{"formula": "InAl3P2As2", "sg": "Cmm2", "xc": "LDA", "calculated band gap [eV]": 1.4}
{"formula": "Cu2LaS4Y", "sg": "P-3m1, trigonal", "case": "biaxially strained by -0.75% in the (11-20) plane", "xc": "M11", "calculated band gap [eV]": 7.7}
{"formula": "AgAu6Pd", "sg": "I4/mmm, tetragonal", "xc": "HSE06", "calculated band gap [eV]": 0.0}
{"formula": "Hf2TiSnC4", "sg": "P3m1", "xc": "r²SCAN", "remark": "doubtful: the k-points may have missed a band edge, or a crossing of bands", "calculated band gap [eV]": 1.3}
{"formula": "Ge2O7ScY", "sg": "C2, monoclinic", "case": "-2.4% biaxial strain in (001), no Poisson relaxation", "xc": "DD-RSH-CAM", "calculated band gap [eV]": 8.1}
{"formula": "I4RbSTa", "sg": "C2, monoclinic", "case": "cell parameters taken from RbTaSBr4", "xc": "HSE06+D3", "remark": "doubtful: it relaxed to a cell whose proportions differ from the given one's by over 8%", "calculated band gap [eV]": 1.9}
{"formula": "B6HfTi2", "sg": "P6/mmm, hexagonal", "case": "cell parameters taken from HfZr2B6", "xc": "PBEsol+DMFT", "calculated band gap [eV]": 0.0}
{"formula": "AlB2InP4", "sg": "Pmm2, orthorhombic", "case": "at a pressure of 5 GPa", "xc": "AK13", "calculated band gap [eV]": 1.1}